Simulation summary

| Formula | Space group | System | Functional | Result |
|---|---|---|---|---|
| Zn4SiTe6 | C222 | - | r²SCAN+rVV10 | mass density 5.47 g cm⁻³; decomposition energy ΔEd (compound minus competing phases) 10 meV/atom; cohesive energy 2.82 eV atom⁻¹ |
| SrRhGa | I4/mmm | (001) surface | r²SCAN+rVV10 | γ_surf 0.44 J/m2 |
| (101̄1)-oriented AlLaSi surface | P6̄m2 | - | r²SCAN | γ_surf 1.00 J/m2 |
| BeAl2Te4 | I-42m | - | HSE06+D3 | computed energy gap 1.86 eV |
| ZnPt₂Zr | Fm3̄m | - | r²SCAN | heat of formation -0.90 eV atom⁻¹ |
| (111)-oriented U₃Si surface | Pm3̄m | - | GGA-PBE | γ_surf 1.73 J/m2 |
| alpha-Li₃BN₂ | - | - | HSE | computed energy gap 4.69 eV |
| LiCuO2 | I41/amd | - | r²SCAN | mass density 4.65 g cm⁻³; cohesive energy 4.03 eV atom⁻¹ |
| Rb₃MoO₅H | Cc | - | r²SCAN | atomic volume 18.8 Å³ per atom |
| Si₃BC₃P | P3m1 | - | r²SCAN | net magnetic moment μ 0.00 Bohr magnetons per atom |
| spinel Rh₂CuS₄ | Fd3̄m | - | r²SCAN | rigidity modulus 36 GPa; Young's modulus E 99 GPa |
| NaTl2YCl6 | I4/m | - | r²SCAN+rVV10 | heat of formation -2.02 eV atom⁻¹ |
| Si–45% Ge alloy with boron doping of 10^15.1 cm⁻³, grown at 700 °C under a hydrogen partial pressure of 10^−2 bar and post-annealed at 675 °C | - | - | VASP (PBEsol with hybrid band edges) | log₁₀(p/cm⁻³) 15.10; log₁₀(solubility/cm⁻³) 18.74 |
| AlGaTe₅ | I4̄ | - | r²SCAN+rVV10 | mass density 5.50 g cm⁻³; decomposition energy ΔEd (compound minus competing phases) 1 meV/atom; cohesive energy 3.09 eV atom⁻¹ |
| titanite-type CaSi2O5 | C2/c | - | r²SCAN | mass density 3.64 g cm⁻³; decomposition energy ΔEd (compound minus competing phases) 61 meV/atom; cohesive energy 6.32 eV atom⁻¹ |
| (110)-oriented full-Heusler SnTiRu₂ surface | - | - | r²SCAN+rVV10 | γ_surf 2.54 J/m2 |